Within r2SCAN+rVV10, the band of the rock of CH3 bonded to Si (mixed with the antisymmetric Si-C stretch of CH3 bonded to Si; the 2nd highest in wavenumber of 3 such; 2 modes per cell) at the reacting site after the step O-H* + SiMe3(NMe2) → O-SiMe3* + HNMe2 on hydroxylated bixbyite In2O3(111), with 3.4 bridging OH per nm² (1.8 nm² cell) (remark: such values missed their lab check in r2SCAN+rVV10; noisy force constants; the product may have lower forms) is found to have an ω_harm (lowest mode of the band) of 730 cm⁻¹ and a highest harmonic normal-mode frequency within the band of 760 cm⁻¹.

Cd-doped tetragonal (P42/nmc) Hf0.5Zr0.5O2 with Cd on 9.38% of cation sites and compensating vacancies on 4.69% of O sites (stress-free, one quasi-random Zr15Hf14Cd3O61 cell) was studied in r2SCAN+rVV10 (remark: not checked against measurements; the tetragonal cell is distorted, and is tetragonal only on average; the cell is held, and may deform if free), where its mean optical dielectric constant equals 4.84.